Formula & Space group & Case & Theory & Remark & Result \\
\hline
orthorhombic AgBaMg₄ & Pmma & (102) facet & r2SCAN & - & specific surface energy 0.62 J m⁻² \\
CaCr2O4 & Pnma & - & HSE06 & - & calculated band-gap energy 4.68 eV \\
Cu6ZnFe2Sn3S12 & I-4 & - & r2SCAN & - & maximum local magnetic moment 3.23 μ_B; μ_0M_s 0.00 T; E(lowest non-FM order) − E(FM) -6 meV per magnetic atom \\
tetragonal AgAl₂CuSe₄ & I-4 & (211) facet & r2SCAN & - & specific surface energy 0.51 J m⁻² \\
rhombohedral AlSiTe & R-3m & - & MPB, on r²SCAN with the gap of HSE06 & - & minimum center-to-center spacing of two waveguides at a wavelength of 1550 nm 1263 nm \\
orthorhombic GaOTi₃ & Cmcm & - & r²SCAN+rVV10 & - & D_calc 5.72 g cm⁻³; E_hull (compound itself excluded from the hull) -21 meV/atom; E_coh 5.61 eV atom⁻¹; D(E_F) 0.65 per eV per atom \\
thorite (thorium(IV) silicate) & - & - & a photodiode's simulation (drift-diffusion, with HSE06's gap and AMSET on r²SCAN's bands) & - & photodiode quantum efficiency (QE) at 248 nm 0.00 % \\
pyrite-type ZnSe2 & Pa-3 & - & ensemble Monte Carlo (on r²SCAN's valleys corrected by HSE06) & with couplings borrowed from higher states & electron velocity roll-off from the peak field E_p to 2E_p 6 %; maximum electron drift velocity 0.47 10⁷ cm/s; E-field to attain 90% of max. electron velocity 150 kV/cm; electron mobility parallel to the electric field (Monte Carlo) 54 cm2/V·s; electron ⟨E⟩ at 100 kV/cm 0.062 eV; average electron velocity over the first 50 nm at 100 kV/cm 0.35 10⁷ cm/s \\
monoclinic samarium metaborate & C2/c & gap: HSE06, wavelength: 589, thickness: 500 & r2SCAN & 4f levels left out & calculated Kane energy at the minimum direct band gap 0.11 eV \\
SrGe4O9 & P321 & - & HSE06 & - & calculated band-gap energy 5.21 eV \\
cubic BiO₃Rb₃ & P2₁3 & - & HSE06 & - & enthalpy of formation -1.29 eV atom⁻¹ \\
monoclinic Ca₂GePd₂ & C2/c & - & r2SCAN & - & atomic volume 21.2 Å³ per atom \\